DFT results

compound	system	method	remark	E_(N−1) + E1 − EN (adsorbed clusters and isolated adatom) [eV]
Au_4 cluster on hydroxylated α-Al2O3(0001) with 15.3 bridging OH groups per nm²	putative global minimum, unreacted with the surface	rev-vdW-DF2	the same calculation in r2SCAN+rVV10 missed its lab check; may include a change of the surface itself	2.24